| Compound | Space group | Theory | E_f [eV/atom] |
|---|---|---|---|
| GaMn2Po | I4/mmm | r2SCAN meta-GGA | -0.2 |
| RhNbF8 | P2221 | r2SCAN+rVV10 | -2.7 |
| V14Ti5O24 | P-3m1 | r2SCAN+U | -2.6 |
| TiAl2MgO6 | R-3 | r2SCAN meta-GGA | -3.2 |